When FeSi-type RuGe (+0.75% biaxial strain parallel to (111)) is calculated with PET-OMat-S (machine-learned potential), the mean lattice thermal conductivity at 300 K is 4.532 W/(m K), the lattice thermal conductivity across the c axis at 300 K is 4.517 W/(m K), the lattice thermal conductivity along the c axis at 300 K is 4.561 W/(m K) and the mean lattice thermal conductivity at 300 K with a single isotope of each element is 4.619 W/(m K). When Be3ZnSe3Te (space group #6) is calculated with r2SCAN+SOC, the volume is 19.9 Å³/atom. We ran r²SCAN on indium orthoniobate (space group #30) and found that its lowest optical phonon at the zone centre (negative if imaginary) is 128.1 cm⁻¹, its mean lattice thermal conductivity at 300 K is 8.409 W/(m K) and its mean lattice thermal conductivity at 300 K with a single isotope of each element is 8.414 W/(m K). We ran PBEsol on HgMg3S2Se2 (space group #25) and found that its static dielectric constant is 9.7. We ran HSE06 on Hf2Mn2Al3 (space group #191) (remark: not the ground state) and found that its formation energy is -0.17 eV/atom. We ran PBEsol+DMFT on PdSn2 (space group #225) and found that its largest lasting moment of a d shell in the paramagnet is 0.009 μB, its largest instantaneous moment of a d shell is 0.710 μB and its mass enhancement of the quasiparticles is 1.006. We ran HSE06+D3(BJ) on InSbS3 (space group #36) (uniaxially strained by +2.4% along [010], zero transverse strain) and found that its calculated band gap is 1.08 eV. We ran r²SCAN on Ba2Ni3S5 (space group Cmmm) and found that its density is 4.316 g/cm³, its mean distance to the nearest neighbour is 2.395 Å, its lattice constant a is 4.477 Å, its lattice constant b is 23.95 Å, its lattice constant c is 4.385 Å and its mean distance from the Ni site to its 4 nearest neighbours is 2.279 Å. When NaAlSnTeSe3 (space group #1) is calculated with HSE12, the calculated smallest direct gap is 3.136 eV. We ran HSE06+D3(BJ) on Mo2S3Se (space group #6) and found that its volume is 17.1 Å³/atom. When Tl3Ga3S3Te2Se (space group #157) is calculated with LDA, the lowest optical phonon at the zone centre (negative if imaginary) is 37.50 cm⁻¹. When CsRbPb2I6 (space group Pmn21) is calculated with r²SCAN, the calculated band gap is 2.85 eV.